Simulation summary

Q: What does r²SCAN give for NaLi2As (Pnma)?
A: The B$_{0}$ is 29 GPa.

Q: What does r²SCAN give for Y$_{8}$CuP$_{5}$S$_{3}$ (No. 194)?
A: The B$_{0}$ is 96 GPa.

Q: What does r²SCAN give for Sc$_{2}$NiS (No. 63)?
A: The B$_{0}$ is 104 GPa.

Task: estimate the r²SCAN+U result for PbVO$_{3}$ (No. 62).
Answer: B$_{0}$ 35 GPa

Task: estimate the r²SCAN result for Ba$_{5}$Bi$_{6}$O$_{18}$ (No. 1).
Answer: B$_{0}$ 89 GPa

Task: estimate the r²SCAN+rVV10 result for Hg3Mo8Se16 (R-3m).
Answer: B$_{0}$ 43 GPa

Task: estimate the r²SCAN result for Ge$_{2}$Nb$_{2}$N$_{5}$ (No. 194).
Answer: B$_{0}$ 109 GPa

Task: estimate the r²SCAN result for CuAl5S8 (F-43m).
Answer: B$_{0}$ 98 GPa

Q: What does r²SCAN give for CaTe$_{2}$ (No. 58)?
A: The B$_{0}$ is 31 GPa.

Task: estimate the r²SCAN+U result for Sr6PbFe4O10Cl6 (P4/mmm).
Answer: B$_{0}$ 51 GPa

Task: estimate the r²SCAN+rVV10 result for InAl$_{2}$Sb$_{3}$ (No. 9).
Answer: B$_{0}$ 54 GPa

Task: estimate the r²SCAN+rVV10 result for Nb$_{2}$Pb$_{2}$Te (No. 129).
Answer: B$_{0}$ 51 GPa

Task: estimate the r²SCAN result for ZrTc4Ge3 (Im-3m).
Answer: B$_{0}$ 223 GPa

Q: What does r²SCAN give for LiSi$_{3}$B$_{2}$ (No. 8)?
A: The B$_{0}$ is 112 GPa.

Task: estimate the r²SCAN+rVV10 result for SrIn$_{2}$AsP (No. 164).
Answer: B$_{0}$ 56 GPa

Task: estimate the r²SCAN result for PdTl (No. 194).
Answer: B$_{0}$ 85 GPa

Task: estimate the r²SCAN+rVV10 result for HfSnSe$_{3}$ (No. 62).
Answer: B$_{0}$ 29 GPa

Task: estimate the r²SCAN+rVV10 result for OsTeSe (P213).
Answer: B$_{0}$ 157 GPa

Q: What does r²SCAN give for MgAl$_{3}$Si$_{6}$ (No. 51)?
A: The B$_{0}$ is 85 GPa.

Q: What does r²SCAN give for NaC6 (Immm)?
A: The B$_{0}$ is 120 GPa.

Q: What does r²SCAN give for TaNbV$_{3}$Ge (No. 186)?
A: The B$_{0}$ is 194 GPa.

Q: What does r²SCAN give for Co$_{2}$RhS$_{4}$ (No. 74)?
A: The B$_{0}$ is 106 GPa.

Q: What does r²SCAN give for Ga$_{2}$Al$_{3}$SeI$_{8}$Br (No. 1)?
A: The B$_{0}$ is 5 GPa.

Q: What does r²SCAN give for CsBa2Pd2Si15 (F-43m)?
A: The B$_{0}$ is 76 GPa.